Compound & Case & Functional & Remark & Result \\
\hline
reaction H2O* + O* → 2 OH* on Ru(0001) precovered with 11.8 O per nm² & 1.02 nm² cell & rev-vdW-DF2 & this method missed its lab check on clean surfaces' barriers & reverse activation barrier from the separately adsorbed products 0.47 eV; energy of the transition state less that on the clean surface, both relative to the gas 1.23 eV \\
polar orthorhombic (Pca21) HfO2 with La on 6.25% of the cation sites and Nb on 6.25% of the cation sites & (001) film at -2% biaxial strain, one quasi-random Hf28La2Nb2O64 cell & GGA-PBEsol & not checked against measurements & lattice constant a 5.147 Å; lattice constant b 4.955 Å; lattice constant c 5.152 Å \\